Compound	Space group	System	Method	Lowest zone-centre optic mode frequency (negative when imaginary) [cm⁻¹]
orthorhombic W2MoN6	C222	at 0.5 GPa	DFT-PBEsol	31.07
hexagonal Al3PtHf3Si2	P-62m	-	MACE-MPA-0 (machine-learned potential)	83.21
PtZn3	Pmm2	-	DFT (LDA)	99.99
MgCd4ZnSe6	P3m1	-	DFT-PBEsol	22.28